Computed values

HSE06+D3 run on La2GeI2 (space group P-3m1) finished: theoretical smallest direct gap = 0.64 eV, theoretical band-gap energy (incl. SOC) = 0.44 eV, volumetric mass density = 5.62 g/cm3, energy relative to the most stable decomposition products = 0 meV per atom
r2SCAN+rVV10 run on CuPt-type InGaAs2 finished: DOS effective mass of electrons mde = 0.03 m_0, effective electron mass mn* in the direction of lowest mass = 0.03 m_0, effective electron mass mn* in the direction of largest mass = 0.05 m_0, energy separation to the next conduction band at the CBM = 1.27 eV, hole density-of-states effective mass = 0.88 m_0, minimum eigenvalue of the hole effective-mass tensor = 0.25 m_0
r2SCAN, of the electrons alone, at long wavelengths run on LiGa(CN2)2 (space group C222) finished: optical index n = 1.748, birefringence = 0.548
r2SCAN+rVV10 run on chromous chloride (space group Pnnm) finished: volumetric mass density = 3.07 g/cm3, energy relative to the most stable decomposition products = -32 meV per atom, cohesion energy = 3.57 eV atom⁻¹ [observed: density 2.88 g/cm³ (298 K), cohesive energy 3.58 eV per atom (heats of formation)]
DFT-PBEsol run on Y2CdH2 (space group I4/mmm) finished: volumetric mass density = 5.80 g/cm3, electronic density of states at the Fermi level N(EF) = 0.36 per eV per atom
Boltzmann equation in PET-MAD, on a structure that the potential relaxed and DFT didn't run on Lu2Zn3P4 (space group P63/mmc), temperature: 300 finished: off-diagonal fraction κOD/κL at 300 K (phonon Boltzmann transport, MLFF) = 2 %, relative weight of the four-phonon channel in the scattering of phonons that carry heat, from MLIP-based Boltzmann transport at 300 K = 11 %, mean free path above which phonons carry half of the heat at 300 K (Boltzmann transport, machine-learned potential) = 45.1 nm
r2SCAN+rVV10 run on InGa3Se4 (space group R3m) finished: volume per atom = 26 Å^3/atom
DFT-r2SCAN run on RbBrO3 (space group R3m) finished: electronic part of the relative permittivity at the r²SCAN level = 2.73
DD-r2SCANH with spin-orbit coupling run on lead indium niobate (space group Imm2) finished: smallest vertical gap relative to the band gap Eg, both from DD-r2SCANH = 0.25 eV
r2SCAN, from the optical spectrum run on niobium trisulfide (space group P21/m) finished: ωp,intra = 4.92 eV
DFT-PBEsol run on Sr2Hg2I (space group P63/mmc) finished: E_form = -0.8 eV atom⁻¹
r2SCAN with independent particles and HSE06's gap run on BiCdO3 (space group R3), gap: HSE06, wavelength: 589, thickness: 500 finished: ε∞ (IPA) = 6.61
r2SCAN+rVV10 run on Nb2PTe2 (space group R-3m) finished: total magnetic moment per atom = 0.0 μB/atom
the Bethe-Salpeter equation for an X-ray absorption spectrum (on r2SCAN's bands) run on (H3O)Cl (space group R3m) finished: BSE absorption cross-section at the first O K-edge peak = 6.909 Mb
r2SCAN with the coupling to phonons run on LiPb3 (space group Pm-3m) finished: Sommerfeld constant γ from r2SCAN = 11.28 mJ/(mol K²)
r2SCAN, of the electrons alone run on RbTlI3Br (space group I4mm) finished: optical index n = 2.147
Boltzmann equation in r2SCAN run on lithium monoarsenide (space group P21/c), temperature: 300, grain: 50 finished: average frequency-normalised phonon linewidth at 300 K (Boltzmann transport, r2SCAN) = 9.5 %
DFT-r2SCAN run on CaNiSi (space group Pnma) finished: volumetric mass density = 4.14 g/cm3, energy relative to the most stable decomposition products = 84 meV per atom, cohesion energy = 4.31 eV atom⁻¹, electronic density of states at the Fermi level N(EF) = 0.58 per eV per atom
r2SCAN+D4, averaged at 300 K run on AlSi3C3N (space group C2221) finished: average hole effective mass = 0.77 m_0
r2SCAN+rVV10 run on Li2Si7O15 (space group Aem2) finished: lowest optical phonon frequency at Γ = 42 1/cm, highest zone-centre vibrational frequency including the LO shift = 1247 1/cm
r2SCAN+rVV10 run on RbFeSe2 (space group Immm) finished: maximum eigenvalue of the hole effective-mass tensor = 3.85 m_0, splitting between the top two valence bands at the VBM = 0.43 eV, minimum interband spacing to the next-higher band over near-edge electron states = 0.00 eV, smallest energy separation to the next band among states near the valence band maximum = 0.30 eV
DFT (LDA) run on ilmenite-type TiSnO3 (space group R-3) finished: theoretical smallest direct gap = 1.30 eV
DFT-HSE06 run on CsMgAlF6 (space group Imma) finished: volume per atom = 14 Å^3/atom
r2SCAN+rVV10 run on CsScI3 (space group P63/mmc) finished: spectral width of the transparent region above the lowest plasmon frequency = 2.68 eV, smallest principal plasma frequency ħω_p = 0.85 eV, fraction of incident solar radiation absorbed by a flat surface = 83 %